Simulation summary

Task: estimate the RPBE on rescaled r2SCAN geometries result for the Mo-H pair (Mo on Ru's site and interstitial H) in Ru in P63/mmc (96-site supercell, 1.99 Å apart, sharing 4 host neighbours, H beside 5 Ru) (remark: not checked against measurements).
Answer: pair binding energy (positive when binding is favorable) 0.041 eV

Q: What does RPBE-D3(0) on r2SCAN+rVV10 geometries give for one O atom on free-standing monolayer h-BN with a four-atom hole (one N and its three neighbours) (remark: barely checked against measurements)?
A: The binding energy at the most stable site (relative to the free atom, positive if bound) is 4.55 eV.

Task: estimate the r²SCAN result for a pair of fluorine atoms substituting for molybdenum in off-center positions in Mo in Im3̄m, cubic (108-atom supercell, F–F distance 2.52 Å, site separation 4.46 Å, 3 common host neighbours, both F coordinated by 5 Mo) (remark: this method missed its lab check on indium's pairs in Cu and Ag; may include binding to the vacancy beside F; the interaction reaches far, so further shells and periodic images may matter).
Answer: pair binding energy (positive when binding is favorable) 0.480 eV

Q: What does rev-vdW-DF2 on r2SCAN+rVV10 geometries give for one H atom on a free-standing trigonal prismatic (1H) WSe₂ monolayer with one top-plane Se atom removed (remark: barely checked against measurements)?
A: The binding energy at the most stable site (relative to the free atom, positive if bound) is 2.58 eV and the ΔE relative to ½ H₂, deepest site is -0.16 eV.

Q: What does RPBE on rescaled r2SCAN geometries give for the substitutional W-W pair on Cu sites in Cu in Fm3̄m, cubic (108-site cell, d_pair = 2.48 Å, site-to-site distance 2.53 Å, 4 host neighbors in common) (remark: the same calculation in r2SCAN missed its lab check on indium's pairs in Cu and Ag; the interaction reaches far, so further shells and periodic images may matter)?
A: The pair binding energy (positive when binding is favorable) is 1.092 eV.

Task: estimate the HSE06+rVV10 on r2SCAN+rVV10 geometries result for one Cr atom on free-standing monolayer 1H-MoS2 with one S vacancy in the upper face, at 2% biaxial tension (remark: the same calculation in r2SCAN+rVV10 missed its lab check).
Answer: binding energy at the most stable site, relative to the free atom (positive = bound) 3.17 eV and lowest-energy-site energy with respect to an adatom on the pristine monolayer -1.68 eV

Q: What does r²SCAN give for the Ru-O pair (Ru on Cu's site and interstitial O) in CuAl2 in I4/mcm (θ phase structure, 96-site supercell) (remark: not checked against measurements)?
A: The binding energy (most stable structure identified, positive for attraction and negative for repulsion) is 0.124 eV.

Q: What does RPBE on rescaled r2SCAN geometries give for a pair of substitutional titanium (replacing aluminum) and interstitial nitrogen atoms in RuAl in Pm3̄m, cubic (CsCl-type, supercell with 108 lattice sites) (remark: not checked against measurements)?
A: The binding energy (most stable structure identified, positive for attraction and negative for repulsion) is 0.398 eV.

Q: What does RPBE on r2SCAN+rVV10 geometries give for single Al atom on free-standing ML 1H-MoS₂ with a pair of nearest-neighbour vacant S columns (remark: the same calculation in r2SCAN+rVV10 missed its lab check; at its deepest site the atom has taken the place of one Mo, which it pushed off)?
A: The binding energy at the most stable site, relative to the free atom (positive = bound) is 2.42 eV and the lowest-energy-site energy with respect to an adatom on the pristine monolayer is -1.43 eV.

Task: estimate the RPBE on r2SCAN+rVV10 geometries result for single Ca atom on freestanding monolayer 1H-MoSe₂ with an O_Se substitutional defect in the upper face (remark: the same calculation in r2SCAN+rVV10 missed its lab check).
Answer: binding energy at the most stable site, relative to the free atom (positive = bound) 1.45 eV, penetration transition-state energy vs. free atom 2.61 eV, lowest-energy-site energy with respect to an adatom on the pristine monolayer -1.01 eV and energy difference between the penetration transition state and an adatom on the pristine sheet, positive if the transition state is higher 3.05 eV

Task: estimate the rev-vdW-DF2 on r2SCAN+rVV10 geometries result for Cs adatom on free-standing single-layer 1H-MoS₂ containing three empty S columns about one ring (remark: the same calculation in r2SCAN+rVV10 missed its lab check).
Answer: binding energy at the most stable site, relative to the free atom (positive = bound) 3.49 eV, penetration transition-state energy vs. free atom 2.65 eV, lowest-energy-site energy with respect to an adatom on the pristine monolayer -1.64 eV and energy difference between the penetration transition state and an adatom on the pristine sheet, positive if the transition state is higher 4.49 eV

Q: What does RPBE on rescaled r2SCAN geometries give for a pair of substitutional magnesium (replacing aluminum) and interstitial oxygen atoms in Al in Fm3̄m, cubic (separated by 4.39 Å, 1 host atom adjacent to both, 4 Al around O, 108-site supercell) (remark: not checked against measurements; may not be converged with the k-mesh)?
A: The pair binding energy (positive when binding is favorable) is 0.025 eV.

Q: What does HSE06+rVV10 on r2SCAN+rVV10 geometries give for single Zr atom on suspended single-layer GaS with one V_S in the top face (remark: the same calculation in r2SCAN+rVV10 missed its lab check; a lower state that displaces an atom of the sheet isn't counted)?
A: The binding energy at the most stable site, relative to the free atom (positive = bound) is 5.08 eV and the lowest-energy-site energy with respect to an adatom on the pristine monolayer is -1.80 eV.

Q: What does r2SCAN+rVV10 give for one Ta atom adsorbed on 2% biaxially tensile-strained free-standing pristine monolayer h-BN (remark: this method missed its lab check)?
A: The binding energy at the most stable site, relative to the free atom (positive = bound) is 0.91 eV, the penetration transition-state energy vs. free atom is 2.75 eV, the energy change on moving one Ta atom from the bulk to its most stable site is 7.39 eV and the ETS for penetration vs. bulk Ta is 11.05 eV.

Task: estimate the r²SCAN result for the Ti-O pair (Ti on Rh's site and interstitial O) in Rh in Fm-3m (108-site supercell, 3.19 Å apart, sharing 2 host neighbours, O beside 4 Rh) (remark: not checked against measurements; the interaction reaches far, so further shells and periodic images may matter).
Answer: pair binding energy (positive when binding is favorable) -0.058 eV

Q: What does rev-vdW-DF2 on r2SCAN+rVV10 geometries give for single Mg atom on freestanding 1H-WSe₂ monolayer with two adjacent Se vacancies in the top Se layer (remark: the same calculation in r2SCAN+rVV10 missed its lab check)?
A: The binding energy at the most stable site, relative to the free atom (positive = bound) is 1.06 eV, the penetration transition-state energy vs. free atom is 2.37 eV, the lowest-energy-site energy with respect to an adatom on the pristine monolayer is -0.81 eV and the energy difference between the penetration transition state and an adatom on the pristine sheet, positive if the transition state is higher is 2.63 eV.